DFT results

Compound; Space group; Functional; Calculated E_gap [eV]
Co2SiO4; Fddd; HSE06; 4.19
Ge1 Hf1 In2 Te6; P21/m, no. 11; r2SCAN; 0.00
C1 Ca1 O3; P63/mmc, no. 194; DD-r2SCANH; 8.03
As1 K1 O5 Tc1; P-1, no. 2; r2SCAN; 1.12